Computed values

r2SCAN gives hexagonal YScGa intermetallic [P6̄2m] an ε′(633 nm) of -1.5 and an absorptive part ε2 of the complex permittivity for 633 nm light of 19.

r2SCAN predicts that HfCrB2 [Amm2] has an ε′(633 nm) of 3.5 and an absorptive part ε2 of the complex permittivity for 633 nm light of 22.

r2SCAN gives orthorhombic Au₃GeBi₂ [Imm2] an ε′(633 nm) of -18 and an absorptive part ε2 of the complex permittivity for 633 nm light of 27.

r2SCAN predicts that tetragonal Sc₃TiIr₄ intermetallic [P4/mmm] has an ε′(633 nm) of -2.3 and an absorptive part ε2 of the complex permittivity for 633 nm light of 18.

r2SCAN predicts that YTi2Ga2 [I4/mmm] has an ε′(633 nm) of 0.96 and an absorptive part ε2 of the complex permittivity for 633 nm light of 13.

r2SCAN predicts that rhombohedral Rh₃Al₄ intermetallic [R3̄m] has an ε′(633 nm) of -4.0 and an absorptive part ε2 of the complex permittivity for 633 nm light of 18.

r2SCAN predicts that tetragonal SrPd₄SbAs₂ [P4/mmm] has an ε′(633 nm) of -2.4 and an absorptive part ε2 of the complex permittivity for 633 nm light of 10.

r2SCAN predicts that monoclinic Sc₃RuGa₃ intermetallic [C2/m] has an ε′(633 nm) of -1.2 and an absorptive part ε2 of the complex permittivity for 633 nm light of 17.

r2SCAN gives hexagonal Ca₂Au₃Ga₆ intermetallic [P6̄2m] an ε′(633 nm) of -4.8 and an absorptive part ε2 of the complex permittivity for 633 nm light of 19.

r2SCAN gives tetragonal lithium calcium platinum silicide LiCa₂Pt₄Si₃ [P4̄m2] an ε′(633 nm) of -7.4 and an absorptive part ε2 of the complex permittivity for 633 nm light of 12.

r2SCAN predicts that LaNiIn [Pnma] has an ε′(633 nm) of 2.9 and an absorptive part ε2 of the complex permittivity for 633 nm light of 22.

r2SCAN predicts that tetragonal strontium palladium silver antimonide Sr₂Pd₃AgSb₄ [P4̄m2] has an ε′(633 nm) of -5.5 and an absorptive part ε2 of the complex permittivity for 633 nm light of 6.8.

r2SCAN predicts that orthorhombic La₄Rh₃Pt intermetallic [Pmm2] has an ε′(633 nm) of 2.8 and an absorptive part ε2 of the complex permittivity for 633 nm light of 25.

r2SCAN predicts that Rh5B4 [P63/mmc] has an ε′(633 nm) of 6.3 and an absorptive part ε2 of the complex permittivity for 633 nm light of 16.

r2SCAN predicts that trigonal europium beryllium phosphide EuBe₂P₂ [P3̄m1] has an ε′(633 nm) of 12 and an absorptive part ε2 of the complex permittivity for 633 nm light of 2.2.

r2SCAN gives Zr3Mn2Au [P4/mmm] an ε′(633 nm) of -4.7 and an absorptive part ε2 of the complex permittivity for 633 nm light of 18.

r2SCAN gives monoclinic PdAg₆Au₂ intermetallic [C2/m] an ε′(633 nm) of -12 and an absorptive part ε2 of the complex permittivity for 633 nm light of 7.0.

r2SCAN gives orthorhombic LaPtSn₂ intermetallic [Cmcm] an ε′(633 nm) of 5.5 and an absorptive part ε2 of the complex permittivity for 633 nm light of 18.

r2SCAN gives monoclinic Mg₂Au₃Al₂ intermetallic [C2/m] an ε′(633 nm) of -13 and an absorptive part ε2 of the complex permittivity for 633 nm light of 16.

r2SCAN gives rhombohedral magnesium nickel silicide MgNi₃Si₆ [R3̄m] an ε′(633 nm) of 7.5 and an absorptive part ε2 of the complex permittivity for 633 nm light of 15.

r2SCAN gives hexagonal Hf₂RuGa₃ intermetallic [P6₃/mmc] an ε′(633 nm) of 2.8 and an absorptive part ε2 of the complex permittivity for 633 nm light of 25.

r2SCAN predicts that tetragonal ScTiCoRu intermetallic [P4mm] has an ε′(633 nm) of 12 and an absorptive part ε2 of the complex permittivity for 633 nm light of 22.

r2SCAN predicts that orthorhombic calcium gold phosphide Ca₆Au₅P [Cmmm] has an ε′(633 nm) of -7.3 and an absorptive part ε2 of the complex permittivity for 633 nm light of 11.

r2SCAN gives cubic palladium aluminum silicide PdAlSi [F4̄3m] an ε′(633 nm) of -2.9 and an absorptive part ε2 of the complex permittivity for 633 nm light of 3.1.